Computed values

HISS gives the LaAuAs (11-20) surface (space group P3m1, #156) (6.6 Å film) a density of electronic states g(E) within roughly 0.2 eV on either side of the Fermi level of 0.320 states/eV per atom.

HSE06 predicts that a film with its surfaces parallel to the (11-20) planes of ruthenium monoboride (RuB) (about 7 Å thick, with Co for the outermost Ru) has a density of electronic states g(E) within roughly 0.2 eV on either side of the Fermi level of 0.148 states/eV per atom, a spin polarization around the Fermi energy of 12.22 % and a maximum site-projected spin moment of 1.482 μ_B.

HSE06 predicts that the (101) surface of HfTi2Al4 (space group I4/mmm) (16.6 Å film) has a density of electronic states g(E) within roughly 0.2 eV on either side of the Fermi level of 0.555 states/eV per atom.

MVS gives the Y3Rh2Ag (101) surface (space group P4/mmm, #123) (9.7 Å film) a density of electronic states g(E) within roughly 0.2 eV on either side of the Fermi level of 0.753 states/eV per atom.

SG4 gives the Au6Ag2Zn3 (100) surface (space group C2/m, #12) (9.2 Å film) (remark: doubtful) a density of electronic states g(E) within roughly 0.2 eV on either side of the Fermi level of 0.354 states/eV per atom.

HSE06 gives the AuIn (001) surface (space group Cmcm, #63) (8.5 Å film) a density of electronic states g(E) within roughly 0.2 eV on either side of the Fermi level of 0.379 states/eV per atom.

GGA-PBEsol predicts that Sc2Pd3Sn2 (space group R3m, #160) has a density of electronic states g(E) within roughly 0.2 eV on either side of the Fermi level of 0.668 states/eV per atom, a Hill-averaged shear modulus G_H of 35.53 GPa, a VRH Young's modulus of 97.08 GPa, an elastic modulus C11 of 180.7 GPa, an elastic modulus C12 of 107.9 GPa and an elastic modulus C13 of 81.26 GPa.

WC predicts that the (10-10) surface of Mg3Y3Au2Cu (space group P-62m) (13.0 Å film) has a density of electronic states g(E) within roughly 0.2 eV on either side of the Fermi level of 0.852 states/eV per atom.